Calculated properties

VNiPt2 (Pmmn)
functional: r²SCAN
formation energy: -0.5 eV/atom

LiSc(IO3)4 (P-1)
functional: r2SCAN+rVV10
formation energy: -1.1 eV/atom

K₂ZnPb (Cmcm)
functional: r²SCAN
formation energy: -0.2 eV/atom

FrK₅F₆ (C2/m)
functional: r²SCAN
formation energy: -2.9 eV/atom

C₁₉H₈AuCl₁₀Tl (P-1)
functional: r2SCAN+rVV10
formation energy: 0.0 eV/atom

HfVPt₆ (P4/mmm)
functional: r²SCAN
formation energy: -0.8 eV/atom

KCdVCl6 (Cc)
functional: r2SCAN+U+rVV10
formation energy: -1.6 eV/atom

La₃Cu₂Al₂ (Immm)
functional: r²SCAN
formation energy: -0.3 eV/atom

Sc₃FeRu₂ (P4/mmm)
functional: r²SCAN
formation energy: -0.4 eV/atom

ScZrNi₄In₂ (P-6m2)
functional: r²SCAN
formation energy: -0.4 eV/atom

Ba₃O₂F (Immm)
functional: r²SCAN
formation energy: -2.8 eV/atom

Cs₄AgAuI₂ (P2/m)
functional: r2SCAN+rVV10
formation energy: -0.9 eV/atom

CaCu₂GaAl (Imm2)
functional: r²SCAN
formation energy: -0.3 eV/atom

K₃Na₃MnI₈ (R-3m)
functional: r2SCAN+U+rVV10
formation energy: -1.4 eV/atom

Pd₃CuAs (P2₁/m)
functional: r²SCAN
formation energy: -0.2 eV/atom

Zr₂NbGa₂ (P4/mbm)
functional: r²SCAN
formation energy: -0.6 eV/atom